Relaxed structures from a DFT study of ZnEt2 adsorbed on bare Re(0001)

They can include metastable forms and reference structures, such as a clean host or a free molecule. Learned potentials proposed many of the starting structures, and made any amorphous part.

A slab (C4H10Re64Zn), relaxed in r2SCAN+rVV10 with the first 32 atoms held:
79
Lattice="11.0061 0 0 -5.503 9.5315 0 0 0 31" pbc="T T F"
Re 0 1.589 5
Re 2.752 1.589 5
Re 5.503 1.589 5
Re 8.255 1.589 5
Re -1.376 3.971 5
Re 1.376 3.971 5
Re 4.127 3.971 5
Re 6.879 3.971 5
Re -2.752 6.354 5
Re 0 6.354 5
Re 2.752 6.354 5
Re 5.503 6.354 5
Re -4.127 8.737 5
Re -1.376 8.737 5
Re 1.376 8.737 5
Re 4.127 8.737 5
Re 1.376 0.794 7.226
Re 4.127 0.794 7.226
Re 6.879 0.794 7.226
Re 9.63 0.794 7.226
Re 0 3.177 7.226
Re 2.752 3.177 7.226
Re 5.503 3.177 7.226
Re 8.255 3.177 7.226
Re -1.376 5.56 7.226
Re 1.376 5.56 7.226
Re 4.127 5.56 7.226
Re 6.879 5.56 7.226
Re -2.752 7.943 7.226
Re 0 7.943 7.226
Re 2.752 7.943 7.226
Re 5.503 7.943 7.226
Re 2.751 1.588 9.513
Re 5.503 1.588 9.515
Re 8.263 1.585 9.538
Re -1.375 3.975 9.517
Re 1.372 3.974 9.507
Re 4.128 3.973 9.522
Re 6.878 3.973 9.515
Re -2.756 6.353 9.521
Re 0 6.354 9.517
Re 2.75 6.355 9.515
Re 5.501 6.353 9.516
Re -4.127 8.738 9.522
Re -1.377 8.735 9.548
Re 1.375 8.735 9.507
Re 4.13 8.749 9.532
Re -0.002 1.588 9.557
Re 1.413 0.764 11.635
Re 4.119 0.819 11.616
Re 6.86 0.793 11.596
Re -0.005 3.219 11.624
Re 2.772 3.188 11.582
Re 5.507 3.166 11.61
Re 8.22 3.195 11.598
Re -1.377 5.56 11.61
Re 1.373 5.554 11.6
Re 4.123 5.565 11.621
Re 6.889 5.563 11.606
Re -2.763 7.93 11.633
Re 0.029 7.921 11.617
Re 2.746 7.927 11.585
Re 5.506 7.905 11.592
Re 9.602 0.777 11.708
C 0.015 1.61 13.319
H 9.069 0.468 13.618
H 1.011 1.17 13.632
H 0.128 2.698 13.622
Zn -1.3 8.753 13.794
C 9.927 0.983 14.176
H 10.323 0.18 14.799
H 9.411 1.734 14.775
H 6.242 0.997 15.138
H 1.385 8.892 15.195
C 6.179 0.043 15.673
C -0.745 9.009 15.653
H 4.055 0.157 16.143
H -0.799 8.049 16.173
H 6.534 0.22 16.695

A slab (C4H10Re64Zn), relaxed in r2SCAN+rVV10 with the first 32 atoms held:
79
Lattice="11.0061 0 0 -5.503 9.5315 0 0 0 31" pbc="T T F"
Re 0 1.589 5
Re 2.752 1.589 5
Re 5.503 1.589 5
Re 8.255 1.589 5
Re -1.376 3.971 5
Re 1.376 3.971 5
Re 4.127 3.971 5
Re 6.879 3.971 5
Re -2.752 6.354 5
Re 0 6.354 5
Re 2.752 6.354 5
Re 5.503 6.354 5
Re -4.127 8.737 5
Re -1.376 8.737 5
Re 1.376 8.737 5
Re 4.127 8.737 5
Re 1.376 0.794 7.226
Re 4.127 0.794 7.226
Re 6.879 0.794 7.226
Re 9.63 0.794 7.226
Re 0 3.177 7.226
Re 2.752 3.177 7.226
Re 5.503 3.177 7.226
Re 8.255 3.177 7.226
Re -1.376 5.56 7.226
Re 1.376 5.56 7.226
Re 4.127 5.56 7.226
Re 6.879 5.56 7.226
Re -2.752 7.943 7.226
Re 0 7.943 7.226
Re 2.752 7.943 7.226
Re 5.503 7.943 7.226
Re 0.003 1.591 9.526
Re 2.742 1.592 9.533
Re 5.5 1.589 9.518
Re 8.25 1.59 9.521
Re -1.381 3.977 9.508
Re 1.374 3.975 9.533
Re 4.132 3.974 9.508
Re 6.875 3.972 9.516
Re -2.758 6.369 9.534
Re 0.003 6.356 9.516
Re 2.744 6.356 9.519
Re 5.498 6.357 9.512
Re -1.389 8.737 9.535
Re 1.372 8.738 9.515
Re 4.121 8.735 9.508
Re -4.129 8.741 9.559
Re 4.157 0.81 11.595
Re 6.876 0.788 11.612
Re 9.611 0.805 11.582
Re -0.026 3.181 11.613
Re 2.784 3.186 11.62
Re 5.494 3.179 11.617
Re 8.264 3.18 11.612
Re -1.371 5.545 11.59
Re 6.881 5.522 11.592
Re 1.379 5.552 11.613
Re 4.127 5.554 11.6
Re 0.015 7.943 11.588
Re 2.761 7.94 11.6
Re 5.471 7.912 11.621
Re 1.38 0.834 11.673
Re -2.723 7.927 11.713
C -4.165 8.689 13.315
H 1.203 0.244 13.631
H -2.178 7.632 13.63
H 5.843 8.236 13.618
Zn 1.4 2.734 13.821
C -3.072 8.082 14.185
H -3.449 7.245 14.772
H -2.607 8.837 14.82
H -1.128 3.199 15.475
H -0.161 4.66 15.593
C 1.008 2.823 15.736
C -0.261 3.64 15.976
H 0.9 1.806 16.127
H 1.869 3.271 16.241
H -0.502 3.714 17.042

A slab (C4H10Re64Zn), relaxed in r2SCAN+rVV10 with the first 32 atoms held:
79
Lattice="11.0061 0 0 -5.503 9.5315 0 0 0 31" pbc="T T F"
Re 0 1.589 5
Re 2.752 1.589 5
Re 5.503 1.589 5
Re 8.255 1.589 5
Re -1.376 3.971 5
Re 1.376 3.971 5
Re 4.127 3.971 5
Re 6.879 3.971 5
Re -2.752 6.354 5
Re 0 6.354 5
Re 2.752 6.354 5
Re 5.503 6.354 5
Re -4.127 8.737 5
Re -1.376 8.737 5
Re 1.376 8.737 5
Re 4.127 8.737 5
Re 1.376 0.794 7.226
Re 4.127 0.794 7.226
Re 6.879 0.794 7.226
Re 9.63 0.794 7.226
Re 0 3.177 7.226
Re 2.752 3.177 7.226
Re 5.503 3.177 7.226
Re 8.255 3.177 7.226
Re -1.376 5.56 7.226
Re 1.376 5.56 7.226
Re 4.127 5.56 7.226
Re 6.879 5.56 7.226
Re -2.752 7.943 7.226
Re 0 7.943 7.226
Re 2.752 7.943 7.226
Re 5.503 7.943 7.226
Re -0.009 1.588 9.513
Re 2.742 1.588 9.523
Re 5.5 1.59 9.506
Re 8.249 1.592 9.523
Re -1.382 3.967 9.506
Re 4.122 3.976 9.537
Re 6.877 3.975 9.513
Re -2.756 6.349 9.506
Re 0.01 6.351 9.524
Re 5.497 6.36 9.503
Re -4.132 8.743 9.542
Re -1.379 8.742 9.53
Re 1.376 8.742 9.504
Re 4.125 8.74 9.512
Re 1.375 3.981 9.55
Re 2.742 6.351 9.554
Re 1.364 0.81 11.647
Re 4.14 0.82 11.623
Re 6.87 0.789 11.601
Re 9.637 0.795 11.615
Re -0.031 3.149 11.591
Re 2.756 3.171 11.63
Re 5.53 3.161 11.589
Re 8.257 3.183 11.606
Re -1.385 5.563 11.582
Re 4.134 5.559 11.636
Re 6.863 5.558 11.599
Re -2.755 7.91 11.625
Re 5.503 7.94 11.602
Re -0.015 7.954 11.583
Re 2.755 7.991 11.585
Re 1.378 5.557 11.739
C 2.756 4.79 13.379
H 0.797 5.94 13.62
H 2.854 3.71 13.69
H 3.755 5.247 13.665
Zn -2.713 9.474 13.799
C 1.658 5.448 14.207
H 1.135 4.723 14.832
H 2.043 6.28 14.797
H -0.154 8.446 14.999
H -1.314 7.129 15.142
C -0.998 8.075 15.592
C -2.144 9.086 15.634
H 3.674 0.489 16.108
H -2.996 8.699 16.198
H -0.615 7.849 16.594

A slab (C4H10Re64Zn), relaxed in r2SCAN+rVV10 with the first 32 atoms held:
79
Lattice="11.0061 0 0 -5.503 9.5315 0 0 0 31" pbc="T T F"
Re 0 1.589 5
Re 2.752 1.589 5
Re 5.503 1.589 5
Re 8.255 1.589 5
Re -1.376 3.971 5
Re 1.376 3.971 5
Re 4.127 3.971 5
Re 6.879 3.971 5
Re -2.752 6.354 5
Re 0 6.354 5
Re 2.752 6.354 5
Re 5.503 6.354 5
Re -4.127 8.737 5
Re -1.376 8.737 5
Re 1.376 8.737 5
Re 4.127 8.737 5
Re 1.376 0.794 7.226
Re 4.127 0.794 7.226
Re 6.879 0.794 7.226
Re 9.63 0.794 7.226
Re 0 3.177 7.226
Re 2.752 3.177 7.226
Re 5.503 3.177 7.226
Re 8.255 3.177 7.226
Re -1.376 5.56 7.226
Re 1.376 5.56 7.226
Re 4.127 5.56 7.226
Re 6.879 5.56 7.226
Re -2.752 7.943 7.226
Re 0 7.943 7.226
Re 2.752 7.943 7.226
Re 5.503 7.943 7.226
Re 0.011 1.583 9.546
Re 5.507 1.591 9.511
Re 8.254 1.59 9.511
Re -1.372 3.967 9.512
Re 1.384 3.97 9.527
Re 4.129 3.969 9.509
Re 6.88 3.974 9.522
Re 5.503 6.349 9.508
Re -2.749 6.352 9.513
Re 0.002 6.354 9.513
Re 2.754 6.357 9.518
Re -4.126 8.735 9.539
Re -1.368 8.734 9.508
Re 1.377 8.739 9.522
Re 4.123 8.735 9.513
Re 2.736 1.587 9.561
Re 4.167 0.765 11.589
Re 6.891 0.789 11.604
Re 9.635 0.778 11.602
Re -0.027 3.192 11.592
Re 2.745 3.159 11.649
Re 5.502 3.171 11.607
Re 8.243 3.168 11.602
Re 4.138 5.55 11.595
Re -1.387 5.575 11.594
Re 1.384 5.575 11.595
Re 6.873 5.571 11.616
Re 0.006 7.933 11.6
Re 2.766 7.936 11.605
Re 5.496 7.949 11.608
Re -2.731 7.951 11.614
Re 1.381 0.842 11.78
C 1.826 2.083 13.612
H 2.581 2.96 13.604
H -0.042 3.304 13.799
Zn -4.151 8.566 13.834
H 2.397 1.412 14.267
C 0.616 2.622 14.383
H -0.024 1.808 14.725
H 0.922 3.225 15.246
H 6.373 5.955 15.297
H -2.893 6.192 15.275
C -4.02 8.013 15.703
C 7.191 6.5 15.777
H 6.068 8.313 16.217
H -3.192 8.548 16.176
H 7.251 6.148 16.813

A slab (C4H10Re64Zn), relaxed in r2SCAN+rVV10 with the first 32 atoms held:
79
Lattice="11.0061 0 0 -5.503 9.5315 0 0 0 31" pbc="T T F"
Re 0 1.589 5
Re 2.752 1.589 5
Re 5.503 1.589 5
Re 8.255 1.589 5
Re -1.376 3.971 5
Re 1.376 3.971 5
Re 4.127 3.971 5
Re 6.879 3.971 5
Re -2.752 6.354 5
Re 0 6.354 5
Re 2.752 6.354 5
Re 5.503 6.354 5
Re -4.127 8.737 5
Re -1.376 8.737 5
Re 1.376 8.737 5
Re 4.127 8.737 5
Re 1.376 0.794 7.226
Re 4.127 0.794 7.226
Re 6.879 0.794 7.226
Re 9.63 0.794 7.226
Re 0 3.177 7.226
Re 2.752 3.177 7.226
Re 5.503 3.177 7.226
Re 8.255 3.177 7.226
Re -1.376 5.56 7.226
Re 1.376 5.56 7.226
Re 4.127 5.56 7.226
Re 6.879 5.56 7.226
Re -2.752 7.943 7.226
Re 0 7.943 7.226
Re 2.752 7.943 7.226
Re 5.503 7.943 7.226
Re 0 1.592 9.531
Re 2.749 1.589 9.51
Re 5.503 1.589 9.523
Re 8.252 1.593 9.532
Re -1.378 3.968 9.536
Re 1.377 3.977 9.515
Re 4.123 3.974 9.516
Re 6.873 3.973 9.513
Re -2.748 6.357 9.515
Re -0.001 6.355 9.52
Re 2.746 6.352 9.511
Re 5.504 6.367 9.534
Re -1.375 8.736 9.511
Re 1.374 8.736 9.515
Re 4.139 8.733 9.526
Re -4.124 8.738 9.552
Re 1.369 0.839 11.619
Re 4.148 0.811 11.585
Re 6.887 0.788 11.613
Re 9.595 0.787 11.613
Re 0.016 3.186 11.634
Re 2.744 3.173 11.603
Re 5.503 3.183 11.618
Re 8.242 3.19 11.641
Re 4.125 5.541 11.593
Re 6.88 5.521 11.593
Re -1.372 5.552 11.6
Re 1.379 5.558 11.612
Re -2.713 7.912 11.622
Re -0.003 7.941 11.6
Re 2.737 7.944 11.588
Re 5.476 7.932 11.706
C -4.089 8.753 13.316
H 1.54 0.301 13.632
H 4.964 7.608 13.614
H -3.094 8.298 13.617
Zn -1.368 2.399 13.806
C 5.821 8.128 14.172
H 6.214 7.325 14.796
H 5.305 8.881 14.768
H 8.428 0.021 15.327
H 7.332 1.369 15.537
C 9.433 1.931 15.698
C 8.278 0.949 15.887
H -0.627 1.516 16.063
H 9.26 2.857 16.255
H 8.143 0.674 16.939

A slab (C4H10Re64Zn), relaxed in r2SCAN+rVV10 with the first 32 atoms held:
79
Lattice="11.0061 0 0 -5.503 9.5315 0 0 0 31" pbc="T T F"
Re 0 1.589 5
Re 2.752 1.589 5
Re 5.503 1.589 5
Re 8.255 1.589 5
Re -1.376 3.971 5
Re 1.376 3.971 5
Re 4.127 3.971 5
Re 6.879 3.971 5
Re -2.752 6.354 5
Re 0 6.354 5
Re 2.752 6.354 5
Re 5.503 6.354 5
Re -4.127 8.737 5
Re -1.376 8.737 5
Re 1.376 8.737 5
Re 4.127 8.737 5
Re 1.376 0.794 7.226
Re 4.127 0.794 7.226
Re 6.879 0.794 7.226
Re 9.63 0.794 7.226
Re 0 3.177 7.226
Re 2.752 3.177 7.226
Re 5.503 3.177 7.226
Re 8.255 3.177 7.226
Re -1.376 5.56 7.226
Re 1.376 5.56 7.226
Re 4.127 5.56 7.226
Re 6.879 5.56 7.226
Re -2.752 7.943 7.226
Re 0 7.943 7.226
Re 2.752 7.943 7.226
Re 5.503 7.943 7.226
Re -0.005 1.591 9.521
Re 2.753 1.591 9.508
Re 5.499 1.594 9.518
Re 8.252 1.59 9.516
Re -1.378 3.97 9.517
Re 1.373 3.973 9.514
Re 4.124 3.972 9.516
Re 6.881 3.969 9.516
Re -2.756 6.355 9.513
Re -0.007 6.368 9.533
Re 2.75 6.353 9.517
Re 5.498 6.356 9.547
Re -4.131 8.736 9.511
Re 1.362 8.735 9.538
Re 4.124 8.737 9.523
Re -1.379 8.737 9.557
Re 1.354 0.804 11.58
Re 4.133 0.841 11.625
Re 6.913 0.811 11.595
Re 9.63 0.782 11.61
Re 0.006 3.183 11.615
Re 2.759 3.172 11.599
Re 5.505 3.181 11.61
Re 8.247 3.181 11.613
Re -1.375 5.524 11.588
Re 1.383 5.546 11.585
Re 4.104 5.548 11.623
Re 6.903 5.543 11.609
Re -2.79 7.915 11.632
Re 2.769 7.945 11.601
Re 5.508 7.963 11.636
Re 0.029 7.925 11.71
C -1.405 8.757 13.309
H 3.984 0.314 13.614
H 0.546 7.621 13.622
H -2.406 8.318 13.619
Zn 5.49 6.328 13.796
C -0.32 8.128 14.175
H -0.72 7.32 14.789
H 0.185 8.877 14.784
H 6.781 4.017 15.316
H 5.045 3.758 15.36
C 5.629 5.836 15.684
C 5.859 4.331 15.814
H 6.448 6.405 16.134
H 4.707 6.143 16.186
H 5.932 4.019 16.862

A slab (C4H10Re64Zn), relaxed in rev-vdW-DF2 with the first 32 atoms held:
79
Lattice="11.06 0 0 -5.53 9.5782 0 0 0 31.1519" pbc="T T F"
Re 0 1.597 5.024
Re 2.765 1.597 5.024
Re 5.53 1.597 5.024
Re 8.295 1.597 5.024
Re -1.383 3.99 5.024
Re 1.383 3.99 5.024
Re 4.147 3.99 5.024
Re 6.913 3.99 5.024
Re -2.766 6.385 5.024
Re 0 6.385 5.024
Re 2.766 6.385 5.024
Re 5.53 6.385 5.024
Re -4.147 8.78 5.024
Re -1.383 8.78 5.024
Re 1.383 8.78 5.024
Re 4.147 8.78 5.024
Re 1.383 0.798 7.261
Re 4.147 0.798 7.261
Re 6.913 0.798 7.261
Re 9.677 0.798 7.261
Re 0 3.193 7.261
Re 2.765 3.193 7.261
Re 5.53 3.193 7.261
Re 8.295 3.193 7.261
Re -1.383 5.587 7.261
Re 1.383 5.587 7.261
Re 4.147 5.587 7.261
Re 6.913 5.587 7.261
Re -2.766 7.982 7.261
Re 0 7.982 7.261
Re 2.765 7.982 7.261
Re 5.53 7.982 7.261
Re 0 1.594 9.599
Re 2.766 1.595 9.556
Re 5.531 1.596 9.559
Re 8.305 1.593 9.579
Re -1.379 3.992 9.56
Re 1.381 3.992 9.551
Re 4.15 3.992 9.565
Re 6.913 3.991 9.558
Re -2.767 6.383 9.563
Re 0.002 6.384 9.561
Re 2.765 6.385 9.559
Re 5.53 6.382 9.56
Re -4.146 8.78 9.564
Re -1.382 8.777 9.591
Re 1.383 8.777 9.552
Re 4.151 8.79 9.574
Re 2.788 3.201 11.639
Re 5.534 7.944 11.648
Re 2.761 7.966 11.642
Re 1.422 0.766 11.688
Re 4.144 0.821 11.673
Re 6.898 0.797 11.652
Re -0.004 3.235 11.679
Re 5.536 3.18 11.665
Re 8.262 3.209 11.655
Re -1.381 5.587 11.665
Re 1.381 5.581 11.656
Re 4.145 5.591 11.675
Re 6.924 5.589 11.661
Re -2.776 7.968 11.685
Re 0.029 7.962 11.673
Re 9.653 0.781 11.754
C 0.016 1.617 13.376
H 9.124 0.462 13.69
H 1.022 1.177 13.69
H 0.132 2.713 13.684
Zn -1.316 8.794 13.88
C 9.984 0.989 14.245
H 9.465 1.748 14.847
H 10.39 0.187 14.878
H 6.282 0.88 15.407
H 1.317 8.779 15.468
C -0.84 8.999 15.786
C 0.604 9.491 15.914
H 3.98 0.132 16.237
H -0.983 8.025 16.278
H 6.425 0.05 16.97

A slab (C4H10Re64Zn), relaxed in vdW-DF2 with the first 32 atoms held:
79
Lattice="11.3362 0 0 -5.6681 9.8175 0 0 0 31.93" pbc="T T F"
Re 0 1.637 5.15
Re 2.835 1.637 5.15
Re 5.668 1.637 5.15
Re 8.503 1.637 5.15
Re -1.417 4.09 5.15
Re 1.417 4.09 5.15
Re 4.251 4.09 5.15
Re 7.085 4.09 5.15
Re -2.835 6.545 5.15
Re 0 6.545 5.15
Re 2.835 6.545 5.15
Re 5.668 6.545 5.15
Re -4.251 8.999 5.15
Re -1.417 8.999 5.15
Re 1.417 8.999 5.15
Re 4.251 8.999 5.15
Re 1.417 0.818 7.443
Re 4.251 0.818 7.443
Re 7.085 0.818 7.443
Re 9.919 0.818 7.443
Re 0 3.272 7.443
Re 2.835 3.272 7.443
Re 5.668 3.272 7.443
Re 8.503 3.272 7.443
Re -1.417 5.727 7.443
Re 1.417 5.727 7.443
Re 4.251 5.727 7.443
Re 7.085 5.727 7.443
Re -2.835 8.181 7.443
Re 0 8.181 7.443
Re 2.835 8.181 7.443
Re 5.668 8.181 7.443
Re -0.007 1.632 9.847
Re 2.833 1.634 9.805
Re 5.668 1.637 9.802
Re 8.507 1.638 9.818
Re -1.411 4.093 9.806
Re 1.413 4.089 9.8
Re 4.252 4.091 9.807
Re 7.084 4.09 9.803
Re -2.836 6.544 9.808
Re 0.003 6.547 9.805
Re 2.836 6.543 9.803
Re 5.667 6.542 9.804
Re -4.245 9.002 9.811
Re -1.412 8.996 9.84
Re 1.422 8.998 9.798
Re 4.258 9.003 9.81
Re 7.103 0.821 11.949
Re 2.853 3.276 11.939
Re 8.468 3.292 11.95
Re 1.417 5.72 11.941
Re 5.675 8.145 11.944
Re 2.845 8.189 11.938
Re 1.439 0.781 11.972
Re 4.247 0.843 11.964
Re 9.901 0.802 12.039
Re -0.017 3.305 11.969
Re 5.668 3.253 11.954
Re -1.414 5.728 11.952
Re 4.242 5.73 11.965
Re 7.097 5.73 11.952
Re -2.842 8.165 11.983
Re 0.036 8.164 11.973
C -0.144 1.588 13.884
H 0.868 1.161 14.092
H 0.007 2.68 14.078
Zn -1.357 9.015 14.264
H 10.144 0.002 15.011
C 10.278 1.084 15.045
H 9.293 1.551 15.012
H 6.154 1.066 15.976
H -0.591 1.338 16.003
H 1.234 9.287 16.005
C -0.95 9.241 16.231
C 6.101 0.075 16.438
H 3.919 0.033 16.661
H -1 8.25 16.688
H 6.324 0.2 17.504
